DFT results

* methylated a-SiO2 slab modeling SiOCH, bearing 2.8 Si-CH3 groups and 1.4 OH groups per nm², p-toluidine adsorbed, 1.45 nm² cell: transition-state theory on HSE06-D3(BJ)//r2SCAN+rVV10 (remark: not checked against measurements; one patch of a glass that a learned potential made; the slab may have a lower form) Arrhenius activation energy of molecular desorption (250 °C) 1.05 eV, log10 of the rate constant of molecular desorption in s⁻¹ (150 °C) 5.9, log10 of the rate constant of molecular desorption in s⁻¹ (250 °C) 8.3, log10 of the rate constant of molecular desorption in s⁻¹ (350 °C) 9.9, log10 of the rate constant of molecular desorption in s⁻¹ (450 °C) 11.0
* a-Si3N4 (F: 4.3 nm⁻², NH: 4.3 nm⁻²), Mo(CO)6 adsorbed, 1.16 nm² cell: transition-state theory on optB88-vdW//r2SCAN+rVV10 (remark: not checked against measurements; one patch of a glass that a learned potential made; the slab has a lower form) Arrhenius activation energy of molecular desorption (250 °C) 0.61 eV, log10 of the rate constant of molecular desorption in s⁻¹ (150 °C) 9.5, log10 of the rate constant of molecular desorption in s⁻¹ (250 °C) 10.9, log10 of the rate constant of molecular desorption in s⁻¹ (350 °C) 11.8, log10 of the rate constant of molecular desorption in s⁻¹ (450 °C) 12.5